{"formula": "VB4", "sg": "Immm, orthorhombic", "xc": "DFT-PBEsol", "mass per unit volume [g/cm3]": 4.048, "average nearest-neighbor distance [angstrom]": 1.840, "a-axis lattice constant [angstrom]": 2.876, "unit-cell edge length b [angstrom]": 4.827, "unit-cell edge length c [angstrom]": 5.565, "mean bond length between the V site and its 12 nearest neighbours [angstrom]": 2.199}
{"formula": "C4O2Se4", "sg": "P21/c, monoclinic", "case": "under biaxial strain of +0.75% in the (010) plane", "xc": "PBEsol+D3(BJ)", "electron effective mass [m₀]": 3.54}
{"formula": "Y3AlO6", "sg": "R3", "case": "at 3 GPa", "xc": "DFT-PBEsol", "remark": "without LO-TO splitting", "highest-frequency Γ mode without LO–TO splitting [cm⁻¹]": 662}
{"formula": "Nb2Mo5", "sg": "I4/mmm, tetragonal", "case": "uniaxial [110] strain of -1.6%", "xc": "SG4", "average DOS within approximately ±0.2 eV of the Fermi level [states/eV per atom]": 0.537}
{"formula": "Ag7Ge", "sg": "Fm-3m, cubic", "case": "cell parameters taken from Pd7Ge", "xc": "PET-OMAD-S (machine-learned potential)", "VRH shear modulus G [GPa]": 54.44, "aggregate Young's modulus Y (VRH) [GPa]": 151.0, "elastic constant C11 [GPa]": 258.2, "elastic constant C12 [GPa]": 203.9, "elastic constant C44 [GPa]": 86.53, "Hill-averaged Poisson ratio": 0.387}
{"formula": "TaNb6WC4", "sg": "P3m1, trigonal", "xc": "DFT-r2SCAN", "average volume per atom [Å³/atom]": 13.9}
{"formula": "TiMoS2Se2", "sg": "P3m1", "case": "+3% uniaxial strain along [11-20], other dimensions held", "xc": "GFN1-xTB (tight binding)", "remark": "doubtful: it relaxed to a cell whose proportions differ from the given one's by over 8%", "strain energy [meV atom⁻¹]": 6.144, "longitudinal stress in uniaxial tension (+) or compression (−) [GPa]": 3.338}
{"formula": "Sc5Al3", "sg": "I4/mcm", "xc": "DFT-PBEsol", "average DOS within approximately ±0.4 eV of the Fermi level [states/eV per atom]": 1.097}
{"formula": "Pt3ZrTeSe7", "sg": "P3m1, trigonal", "case": "uniaxial [11-20] strain of -3%", "xc": "HSE06+D3(BJ)", "calculated electronic band gap [eV]": 0.00}
{"formula": "ordered ZnGa0.5In0.5", "sg": "Pmma, orthorhombic", "xc": "DFT-PBEsol", "heat of formation [eV/atom]": 0.07}
{"formula": "Pd3Cu2In2", "sg": "R-3m, rhombohedral", "case": "under biaxial strain of -0.5% in the (0001) plane", "xc": "DFT-r2SCAN", "a-axis lattice constant [angstrom]": 4.451, "unit-cell edge length c [angstrom]": 19.19, "mass per unit volume [g/cm3]": 10.23, "average nearest-neighbor distance [angstrom]": 2.605, "minimum first-shell distance around In [angstrom]": 2.618, "maximum first-shell In–neighbour separation r_max [angstrom]": 3.310}
{"formula": "graphite (C)", "sg": "P63/mmc, hexagonal", "case": "uniaxial [1-100] strain of -0.75%", "measured": "unstrained C (graphite, P63/mmc): a = 2.461, c = 6.708 Å (288 K, X-ray diffraction), density = 2.267 g/cm³ (288 K, natural mineral)", "xc": "r2SCAN+rVV10", "a-axis lattice constant [angstrom]": 2.444, "unit-cell edge length c [angstrom]": 6.645, "mass per unit volume [g/cm3]": 2.310, "average nearest-neighbor distance [angstrom]": 1.410, "minimum first-shell distance around C [angstrom]": 1.410, "maximum first-shell C–neighbour separation r_max [angstrom]": 1.417}